DFT results

We ran r2SCAN+rVV10 on CdFeCl14 (space group P1) and found that its density-of-states mass of conduction electrons is 13 m₀, its effective density of states for electrons at T = 300 K is 1.2e+21 cm⁻³, its energy offset of the next same-spin conduction band is 1.61 eV, its hole effective mass is 15 m₀, its density of states effective mass of holes is 8.7 m₀ and its valence band effective density of states Nv at 300 K is 6.4e+20 cm⁻³. We ran r2SCAN+rVV10 on thallium iridium chloride (TlIrCl₆) (space group R3̄m, rhombohedral) and found that its density-of-states mass of conduction electrons is 3.6 m₀, its effective density of states for electrons at T = 300 K is 1.7e+20 cm⁻³, its energy distance from the lowest conduction band to the next is 1.38 eV, its hole effective mass is 3.7 m₀, its density of states effective mass of holes is 8.5 m₀ and its valence band effective density of states Nv at 300 K is 6.2e+20 cm⁻³. When Te₂SO₄F₆ (space group P2₁2₁2₁, orthorhombic) is calculated with DFT (r2SCAN), the density-of-states mass of conduction electrons is 8.0 m₀, the effective density of states for electrons at T = 300 K is 5.7e+20 cm⁻³, the energy distance from the lowest conduction band to the next is 0.00 eV, the hole effective mass is 3.2 m₀, the density of states effective mass of holes is 4.3 m₀ and the valence band effective density of states Nv at 300 K is 2.2e+20 cm⁻³. We ran DFT (r2SCAN) on AmCmV2O8 (space group I-4m2) and found that its density-of-states mass of conduction electrons is 23 m₀, its effective density of states for electrons at T = 300 K is 2.7e+21 cm⁻³, its energy offset of the next same-spin conduction band is 0.00 eV, its density of states effective mass of holes is 28 m₀, its valence band effective density of states Nv at 300 K is 3.7e+21 cm⁻³ and its splitting between the top valence band and the next same-spin band is 0.00 eV. When C18H10ClN3O3 (space group P-1) is calculated with r2SCAN+rVV10, the density-of-states mass of conduction electrons is 6.5 m₀, the effective density of states for electrons at T = 300 K is 4.2e+20 cm⁻³, the energy distance from the lowest conduction band to the next is 0.10 eV, the hole effective mass is 2.3 m₀, the density of states effective mass of holes is 3.0 m₀ and the valence band effective density of states Nv at 300 K is 1.3e+20 cm⁻³. When CeY2In3Te6 (space group C2/m) is calculated with r2SCAN+rVV10, the density-of-states mass of conduction electrons is 7.4 m₀, the effective density of states for electrons at T = 300 K is 5e+20 cm⁻³, the energy offset of the next same-spin conduction band is 0.00 eV, the separation between the spin-up and spin-down conduction band minima is 0.09 eV, the hole effective mass is 0.19 m₀ and the density of states effective mass of holes is 0.12 m₀. When Zn2Sn2As3P (space group C2) is calculated with r2SCAN+rVV10, the density-of-states mass of conduction electrons is 0.048 m₀, the effective density of states for electrons at T = 300 K is 2.6e+17 cm⁻³, the energy distance from the lowest conduction band to the next is 0.76 eV, the hole effective mass is 0.36 m₀, the density of states effective mass of holes is 0.71 m₀ and the valence band effective density of states Nv at 300 K is 1.5e+19 cm⁻³. When NdTbH₂I₄ (space group P6̄m2, hexagonal) is calculated with r2SCAN+rVV10, the density-of-states mass of conduction electrons is 4.2 m₀, the effective density of states for electrons at T = 300 K is 2.2e+20 cm⁻³, the energy distance from the lowest conduction band to the next is 0.36 eV, the hole effective mass is 1.5 m₀, the density of states effective mass of holes is 2.1 m₀ and the valence band effective density of states Nv at 300 K is 7.8e+19 cm⁻³. We ran DFT (r2SCAN) on copper cadmium rhodium fluoride (CuCdRhF₆) (space group P4₂nm, tetragonal) and found that its density-of-states mass of conduction electrons is 2.7 m₀, its effective density of states for electrons at T = 300 K is 1.1e+20 cm⁻³, its energy distance from the lowest conduction band to the next is 0.00 eV, its hole effective mass is 26 m₀, its density of states effective mass of holes is 34 m₀ and its valence band effective density of states Nv at 300 K is 4.9e+21 cm⁻³. When C₆H₄Cl₃CsN₂O₃ (space group P2₁/m, monoclinic) is calculated with r2SCAN+rVV10, the density-of-states mass of conduction electrons is 4.6 m₀, the effective density of states for electrons at T = 300 K is 2.5e+20 cm⁻³, the energy distance from the lowest conduction band to the next is 0.04 eV, the hole effective mass is 2.8 m₀, the density of states effective mass of holes is 3.3 m₀ and the valence band effective density of states Nv at 300 K is 1.5e+20 cm⁻³. We ran DFT (r2SCAN) on ordered Cs₁.₅K₀.₅NO₃ (space group P3̄m1, trigonal) and found that its density-of-states mass of conduction electrons is 9.4 m₀, its effective density of states for electrons at T = 300 K is 7.2e+20 cm⁻³, its energy offset of the next same-spin conduction band is 0.00 eV, its density of states effective mass of holes is 23 m₀, its valence band effective density of states Nv at 300 K is 2.7e+21 cm⁻³ and its splitting between the top valence band and the next same-spin band is 0.00 eV. When ferroelastic K₁.₅Na₀.₅SeO₄ is calculated with DFT (r2SCAN), the density-of-states mass of conduction electrons is 0.58 m₀, the effective density of states for electrons at T = 300 K is 1.1e+19 cm⁻³, the energy distance from the lowest conduction band to the next is 0.38 eV, the hole effective mass is 14 m₀, the density of states effective mass of holes is 20 m₀ and the valence band effective density of states Nv at 300 K is 2.3e+21 cm⁻³. When lithium manganese fluoride (LiMnF₄) (space group I4₁md, tetragonal) is calculated with r2SCAN+U, the density-of-states mass of conduction electrons is 17 m₀, the effective density of states for electrons at T = 300 K is 1.7e+21 cm⁻³, the energy offset of the next same-spin conduction band is 0.00 eV, the separation between the spin-up and spin-down conduction band minima is 1.90 eV, the hole effective mass is 3.9 m₀ and the density of states effective mass of holes is 2.5 m₀. We ran r2SCAN+rVV10 on C₁₅H₁₃BrCl₂N₂O₃ (space group P1̄, triclinic) and found that its density-of-states mass of conduction electrons is 6.2 m₀, its effective density of states for electrons at T = 300 K is 3.9e+20 cm⁻³, its energy distance from the lowest conduction band to the next is 0.06 eV, its hole effective mass is 20 m₀, its density of states effective mass of holes is 10 m₀ and its valence band effective density of states Nv at 300 K is 7.9e+20 cm⁻³. We ran r2SCAN+rVV10 on mercury tin bromide (HgSn₂Br₆) (space group C2/m, monoclinic) and found that its density-of-states mass of conduction electrons is 1.3 m₀, its effective density of states for electrons at T = 300 K is 3.8e+19 cm⁻³, its energy distance from the lowest conduction band to the next is 1.02 eV, its hole effective mass is 1.1 m₀, its density of states effective mass of holes is 1.1 m₀ and its valence band effective density of states Nv at 300 K is 2.9e+19 cm⁻³. We ran DFT (r2SCAN) on strontium aluminum americium oxide (SrAl₃AmO₇) (space group Cmm2, orthorhombic) and found that its density-of-states mass of conduction electrons is 21 m₀, its effective density of states for electrons at T = 300 K is 2.4e+21 cm⁻³, its energy offset of the next same-spin conduction band is 0.00 eV, its density of states effective mass of holes is 23 m₀, its valence band effective density of states Nv at 300 K is 2.8e+21 cm⁻³ and its splitting between the top valence band and the next same-spin band is 0.00 eV. When rubidium sodium titanium chloride (Rb₂NaTiCl₆) (space group Immm, orthorhombic) is calculated with r2SCAN+U+rVV10, the density-of-states mass of conduction electrons is 2.8 m₀, the effective density of states for electrons at T = 300 K is 1.2e+20 cm⁻³, the energy offset of the next same-spin conduction band is 0.02 eV, the separation between the spin-up and spin-down conduction band minima is 0.64 eV, the hole effective mass is 4.1 m₀ and the density of states effective mass of holes is 2.3 m₀. We ran DFT (r2SCAN) on lithium actinium plutonium fluoride (Li₂AcPuF₈) (space group I4̄, tetragonal) and found that its density-of-states mass of conduction electrons is 34 m₀, its effective density of states for electrons at T = 300 K is 5.1e+21 cm⁻³, its energy offset of the next same-spin conduction band is 0.12 eV, its separation between the spin-up and spin-down conduction band minima is 1.62 eV, its density of states effective mass of holes is 35 m₀ and its valence band effective density of states Nv at 300 K is 5.1e+21 cm⁻³. We ran DFT (r2SCAN) on potassium sodium zinc hydride (KNaZnH₄) (space group P2₁/m, monoclinic) and found that its density-of-states mass of conduction electrons is 1.8 m₀, its effective density of states for electrons at T = 300 K is 6e+19 cm⁻³, its energy distance from the lowest conduction band to the next is 0.20 eV, its hole effective mass is 2.3 m₀, its density of states effective mass of holes is 7.3 m₀ and its valence band effective density of states Nv at 300 K is 5e+20 cm⁻³. We ran DFT (r2SCAN) on defect chalcopyrite CdAl₂S₄ and found that its density-of-states mass of conduction electrons is 0.29 m₀, its effective density of states for electrons at T = 300 K is 4e+18 cm⁻³, its energy distance from the lowest conduction band to the next is 0.54 eV, its hole effective mass is 2.9 m₀, its density of states effective mass of holes is 8.6 m₀ and its valence band effective density of states Nv at 300 K is 6.3e+20 cm⁻³. We ran DFT (r2SCAN) on yttrium magnesium rhodium oxide (Y₂MgRhO₆) (space group R3, rhombohedral) and found that its density-of-states mass of conduction electrons is 7.3 m₀, its effective density of states for electrons at T = 300 K is 4.9e+20 cm⁻³, its energy offset of the next same-spin conduction band is 2.26 eV, its hole effective mass is 3.7 m₀, its density of states effective mass of holes is 3.4 m₀ and its valence band effective density of states Nv at 300 K is 1.6e+20 cm⁻³. We ran r2SCAN+rVV10 on C₁₁H₁₅N₅S (space group P1̄, triclinic) and found that its density-of-states mass of conduction electrons is 5.5 m₀, its effective density of states for electrons at T = 300 K is 3.2e+20 cm⁻³, its energy distance from the lowest conduction band to the next is 0.00 eV, its hole effective mass is 5.3 m₀, its density of states effective mass of holes is 4.4 m₀ and its valence band effective density of states Nv at 300 K is 2.3e+20 cm⁻³. We ran r2SCAN+U on CsNaFe9(PO4)6F2 (space group P-1) and found that its density-of-states mass of conduction electrons is 3.0 m₀, its effective density of states for electrons at T = 300 K is 1.3e+20 cm⁻³, its energy offset of the next same-spin conduction band is 0.00 eV, its density of states effective mass of holes is 18 m₀, its valence band effective density of states Nv at 300 K is 1.8e+21 cm⁻³ and its splitting between the top valence band and the next same-spin band is 0.28 eV. When calcium bismuth telluride (Ca₃Bi₂Te₆) (space group R3̄m, rhombohedral) is calculated with r2SCAN+rVV10, the density-of-states mass of conduction electrons is 0.39 m₀, the effective density of states for electrons at T = 300 K is 6.2e+18 cm⁻³, the energy distance from the lowest conduction band to the next is 0.04 eV, the hole effective mass is 0.79 m₀, the density of states effective mass of holes is 0.77 m₀ and the valence band effective density of states Nv at 300 K is 1.7e+19 cm⁻³.